{"formula": "Fe0.57Co0.21Ta0.12Cr0.1 glass", "xc": "r2SCAN", "remark": "a learned potential made the glass", "harmonic lattice specific heat CV at 100 K [kJ/(kg K)]": 0.201, "harmonic lattice specific heat CV at 150 K [kJ/(kg K)]": 0.265, "harmonic lattice specific heat CV at 200 K [kJ/(kg K)]": 0.297, "harmonic lattice specific heat CV at 250 K [kJ/(kg K)]": 0.314, "harmonic lattice specific heat CV at 300 K [kJ/(kg K)]": 0.324, "harmonic lattice specific heat CV at 400 K [kJ/(kg K)]": 0.335}
{"formula": "S0.42Te0.38Ge0.2 glass", "xc": "r2SCAN+rVV10", "remark": "a learned potential made the glass; the alloy has partly unmixed", "harmonic lattice specific heat CV at 500 K [kJ/(kg K)]": 0.316, "harmonic lattice specific heat CV at 600 K [kJ/(kg K)]": 0.319}
{"formula": "Fe0.64Ni0.21B0.15 glass", "xc": "r2SCAN", "remark": "a learned potential made the glass", "harmonic lattice specific heat CV at 100 K [kJ/(kg K)]": 0.238, "harmonic lattice specific heat CV at 150 K [kJ/(kg K)]": 0.333, "harmonic lattice specific heat CV at 200 K [kJ/(kg K)]": 0.388, "harmonic lattice specific heat CV at 250 K [kJ/(kg K)]": 0.421, "harmonic lattice specific heat CV at 300 K [kJ/(kg K)]": 0.442, "harmonic lattice specific heat CV at 400 K [kJ/(kg K)]": 0.466}
{"formula": "Si0.52Li0.23B0.16La0.09Ox glass", "xc": "r2SCAN+rVV10", "remark": "a learned potential made the glass", "harmonic lattice specific heat CV at 500 K [kJ/(kg K)]": 0.916, "harmonic lattice specific heat CV at 600 K [kJ/(kg K)]": 0.972}
{"formula": "amorphous C47Si46H7 at 2.672 g/cm³", "xc": "r2SCAN+rVV10", "remark": "a learned potential made the glass", "harmonic lattice specific heat CV at 100 K [kJ/(kg K)]": 0.165, "harmonic lattice specific heat CV at 150 K [kJ/(kg K)]": 0.337, "harmonic lattice specific heat CV at 200 K [kJ/(kg K)]": 0.503, "harmonic lattice specific heat CV at 250 K [kJ/(kg K)]": 0.647, "harmonic lattice specific heat CV at 300 K [kJ/(kg K)]": 0.765, "harmonic lattice specific heat CV at 400 K [kJ/(kg K)]": 0.936}
{"formula": "AlBOx glass (Al:B = 54:46)", "xc": "r2SCAN+rVV10", "remark": "a learned potential made the glass", "harmonic lattice specific heat CV at 100 K [kJ/(kg K)]": 0.266, "harmonic lattice specific heat CV at 150 K [kJ/(kg K)]": 0.436, "harmonic lattice specific heat CV at 200 K [kJ/(kg K)]": 0.588, "harmonic lattice specific heat CV at 250 K [kJ/(kg K)]": 0.718, "harmonic lattice specific heat CV at 300 K [kJ/(kg K)]": 0.827, "harmonic lattice specific heat CV at 400 K [kJ/(kg K)]": 0.990}
{"formula": "Si0.59B0.23Ti0.18Ox glass", "xc": "r2SCAN+rVV10", "remark": "a learned potential made the glass", "harmonic lattice specific heat CV at 500 K [kJ/(kg K)]": 0.970, "harmonic lattice specific heat CV at 600 K [kJ/(kg K)]": 1.03}
{"formula": "Sn0.28Ga0.27In0.27Zn0.18Ox glass", "xc": "r2SCAN+rVV10", "remark": "a learned potential made the glass", "harmonic lattice specific heat CV at 500 K [kJ/(kg K)]": 0.478, "harmonic lattice specific heat CV at 600 K [kJ/(kg K)]": 0.493}
{"formula": "amorphous Al80Hf20 oxynitride with 50% N", "xc": "r2SCAN+rVV10", "remark": "a learned potential made the glass", "harmonic lattice specific heat CV at 500 K [kJ/(kg K)]": 0.626, "harmonic lattice specific heat CV at 600 K [kJ/(kg K)]": 0.658}
{"formula": "Co0.69Fe0.17Ta0.14 glass", "xc": "r2SCAN", "remark": "a learned potential made the glass; some cells are partly ordered", "harmonic lattice specific heat CV at 100 K [kJ/(kg K)]": 0.191, "harmonic lattice specific heat CV at 150 K [kJ/(kg K)]": 0.251, "harmonic lattice specific heat CV at 200 K [kJ/(kg K)]": 0.281, "harmonic lattice specific heat CV at 250 K [kJ/(kg K)]": 0.297, "harmonic lattice specific heat CV at 300 K [kJ/(kg K)]": 0.306, "harmonic lattice specific heat CV at 400 K [kJ/(kg K)]": 0.316}
{"formula": "Co0.58B0.24Si0.18 glass", "xc": "r2SCAN", "remark": "a learned potential made the glass", "harmonic lattice specific heat CV at 100 K [kJ/(kg K)]": 0.217, "harmonic lattice specific heat CV at 150 K [kJ/(kg K)]": 0.330, "harmonic lattice specific heat CV at 200 K [kJ/(kg K)]": 0.405, "harmonic lattice specific heat CV at 250 K [kJ/(kg K)]": 0.455, "harmonic lattice specific heat CV at 300 K [kJ/(kg K)]": 0.489, "harmonic lattice specific heat CV at 400 K [kJ/(kg K)]": 0.529}
{"formula": "Sb0.59Te0.23Se0.18 glass", "xc": "r2SCAN+rVV10", "remark": "a learned potential made the glass", "harmonic lattice specific heat CV at 500 K [kJ/(kg K)]": 0.214, "harmonic lattice specific heat CV at 600 K [kJ/(kg K)]": 0.215}
{"formula": "GeTeOx glass (Ge:Te = 10:90)", "xc": "r2SCAN+rVV10", "remark": "a learned potential made the glass", "harmonic lattice specific heat CV at 500 K [kJ/(kg K)]": 0.437, "harmonic lattice specific heat CV at 600 K [kJ/(kg K)]": 0.451}
{"formula": "Bi0.49Ti0.31Nb0.2Ox glass", "xc": "r2SCAN+rVV10", "remark": "a learned potential made the glass", "harmonic lattice specific heat CV at 500 K [kJ/(kg K)]": 0.390, "harmonic lattice specific heat CV at 600 K [kJ/(kg K)]": 0.401}
{"formula": "Te0.46Ga0.27Si0.19Sb0.08 glass", "xc": "r2SCAN+rVV10", "remark": "a learned potential made the glass", "harmonic lattice specific heat CV at 500 K [kJ/(kg K)]": 0.263, "harmonic lattice specific heat CV at 600 K [kJ/(kg K)]": 0.265}
{"formula": "amorphous As33Se67", "xc": "r2SCAN+rVV10", "remark": "a learned potential made the glass", "harmonic lattice specific heat CV at 500 K [kJ/(kg K)]": 0.315, "harmonic lattice specific heat CV at 600 K [kJ/(kg K)]": 0.317}
{"formula": "Sn0.48Zn0.37Ge0.15Ox glass", "xc": "r2SCAN+rVV10", "remark": "a learned potential made the glass", "harmonic lattice specific heat CV at 100 K [kJ/(kg K)]": 0.184, "harmonic lattice specific heat CV at 150 K [kJ/(kg K)]": 0.269, "harmonic lattice specific heat CV at 200 K [kJ/(kg K)]": 0.335, "harmonic lattice specific heat CV at 250 K [kJ/(kg K)]": 0.385, "harmonic lattice specific heat CV at 300 K [kJ/(kg K)]": 0.422, "harmonic lattice specific heat CV at 400 K [kJ/(kg K)]": 0.469}
{"formula": "Zr0.57Ta0.27Si0.1Nb0.06Ox glass", "xc": "r2SCAN+rVV10", "remark": "a learned potential made the glass", "harmonic lattice specific heat CV at 500 K [kJ/(kg K)]": 0.481, "harmonic lattice specific heat CV at 600 K [kJ/(kg K)]": 0.499}
{"formula": "Co0.82B0.12Si0.06 glass", "xc": "r2SCAN", "remark": "a learned potential made the glass", "harmonic lattice specific heat CV at 100 K [kJ/(kg K)]": 0.233, "harmonic lattice specific heat CV at 150 K [kJ/(kg K)]": 0.324, "harmonic lattice specific heat CV at 200 K [kJ/(kg K)]": 0.376, "harmonic lattice specific heat CV at 250 K [kJ/(kg K)]": 0.408, "harmonic lattice specific heat CV at 300 K [kJ/(kg K)]": 0.428, "harmonic lattice specific heat CV at 400 K [kJ/(kg K)]": 0.451}
{"formula": "In0.5Hf0.24Zn0.14Sn0.12Ox glass", "xc": "r2SCAN+rVV10", "remark": "a learned potential made the glass", "harmonic lattice specific heat CV at 100 K [kJ/(kg K)]": 0.155, "harmonic lattice specific heat CV at 150 K [kJ/(kg K)]": 0.224, "harmonic lattice specific heat CV at 200 K [kJ/(kg K)]": 0.276, "harmonic lattice specific heat CV at 250 K [kJ/(kg K)]": 0.314, "harmonic lattice specific heat CV at 300 K [kJ/(kg K)]": 0.342, "harmonic lattice specific heat CV at 400 K [kJ/(kg K)]": 0.376}
{"formula": "Se0.52Te0.4Ge0.08 glass", "xc": "r2SCAN+rVV10", "remark": "a learned potential made the glass", "harmonic lattice specific heat CV at 500 K [kJ/(kg K)]": 0.251, "harmonic lattice specific heat CV at 600 K [kJ/(kg K)]": 0.252}
{"formula": "B0.56Al0.18Mg0.18Si0.08Ox glass", "xc": "r2SCAN+rVV10", "remark": "a learned potential made the glass", "harmonic lattice specific heat CV at 100 K [kJ/(kg K)]": 0.298, "harmonic lattice specific heat CV at 150 K [kJ/(kg K)]": 0.470, "harmonic lattice specific heat CV at 200 K [kJ/(kg K)]": 0.619, "harmonic lattice specific heat CV at 250 K [kJ/(kg K)]": 0.747, "harmonic lattice specific heat CV at 300 K [kJ/(kg K)]": 0.854, "harmonic lattice specific heat CV at 400 K [kJ/(kg K)]": 1.02}
{"formula": "silicon-boron-carbon-nitrogen glass (24 at.% Si, 20 at.% B, 38 at.% C and 18 at.% N, density 3.048 g/cm³)", "xc": "r2SCAN+rVV10", "remark": "a learned potential made the glass", "harmonic lattice specific heat CV at 100 K [kJ/(kg K)]": 0.135, "harmonic lattice specific heat CV at 150 K [kJ/(kg K)]": 0.293, "harmonic lattice specific heat CV at 200 K [kJ/(kg K)]": 0.458, "harmonic lattice specific heat CV at 250 K [kJ/(kg K)]": 0.614, "harmonic lattice specific heat CV at 300 K [kJ/(kg K)]": 0.752, "harmonic lattice specific heat CV at 400 K [kJ/(kg K)]": 0.971}
{"formula": "amorphous W57B31Mo12", "xc": "r2SCAN", "remark": "a learned potential made the glass", "harmonic lattice specific heat CV at 500 K [kJ/(kg K)]": 0.194, "harmonic lattice specific heat CV at 600 K [kJ/(kg K)]": 0.198}
{"formula": "Ta0.76Bi0.24Ox glass", "xc": "r2SCAN+rVV10", "remark": "a learned potential made the glass", "harmonic lattice specific heat CV at 500 K [kJ/(kg K)]": 0.323, "harmonic lattice specific heat CV at 600 K [kJ/(kg K)]": 0.334}
{"formula": "Hf0.7Ta0.12Zr0.1La0.08Ox glass", "xc": "r2SCAN+rVV10", "remark": "a learned potential made the glass", "harmonic lattice specific heat CV at 500 K [kJ/(kg K)]": 0.338, "harmonic lattice specific heat CV at 600 K [kJ/(kg K)]": 0.349}
{"formula": "amorphous W78Al22", "xc": "r2SCAN", "remark": "a learned potential made the glass; some cells are partly ordered", "harmonic lattice specific heat CV at 100 K [kJ/(kg K)]": 0.106, "harmonic lattice specific heat CV at 150 K [kJ/(kg K)]": 0.131, "harmonic lattice specific heat CV at 200 K [kJ/(kg K)]": 0.144, "harmonic lattice specific heat CV at 250 K [kJ/(kg K)]": 0.151, "harmonic lattice specific heat CV at 300 K [kJ/(kg K)]": 0.156, "harmonic lattice specific heat CV at 400 K [kJ/(kg K)]": 0.160}
{"formula": "Se0.56Sb0.34Ge0.05S0.05 glass", "xc": "r2SCAN+rVV10", "remark": "a learned potential made the glass", "harmonic lattice specific heat CV at 500 K [kJ/(kg K)]": 0.270, "harmonic lattice specific heat CV at 600 K [kJ/(kg K)]": 0.272}
{"formula": "Ti0.63Ta0.24La0.13Ox glass", "xc": "r2SCAN+rVV10", "remark": "a learned potential made the glass", "harmonic lattice specific heat CV at 500 K [kJ/(kg K)]": 0.540, "harmonic lattice specific heat CV at 600 K [kJ/(kg K)]": 0.560}
{"formula": "Te0.5Se0.36Ge0.14 glass", "xc": "r2SCAN+rVV10", "remark": "a learned potential made the glass; the alloy has partly unmixed", "harmonic lattice specific heat CV at 100 K [kJ/(kg K)]": 0.187, "harmonic lattice specific heat CV at 150 K [kJ/(kg K)]": 0.213, "harmonic lattice specific heat CV at 200 K [kJ/(kg K)]": 0.225, "harmonic lattice specific heat CV at 250 K [kJ/(kg K)]": 0.231, "harmonic lattice specific heat CV at 300 K [kJ/(kg K)]": 0.235, "harmonic lattice specific heat CV at 400 K [kJ/(kg K)]": 0.238}
{"formula": "As0.45Se0.35Ge0.2 glass", "xc": "r2SCAN+rVV10", "remark": "a learned potential made the glass", "harmonic lattice specific heat CV at 100 K [kJ/(kg K)]": 0.220, "harmonic lattice specific heat CV at 150 K [kJ/(kg K)]": 0.268, "harmonic lattice specific heat CV at 200 K [kJ/(kg K)]": 0.291, "harmonic lattice specific heat CV at 250 K [kJ/(kg K)]": 0.303, "harmonic lattice specific heat CV at 300 K [kJ/(kg K)]": 0.311, "harmonic lattice specific heat CV at 400 K [kJ/(kg K)]": 0.318}
{"formula": "amorphous Si74N17H9 at 2.413 g/cm³", "xc": "r2SCAN+rVV10", "remark": "a learned potential made the glass", "harmonic lattice specific heat CV at 500 K [kJ/(kg K)]": 0.909, "harmonic lattice specific heat CV at 600 K [kJ/(kg K)]": 0.947}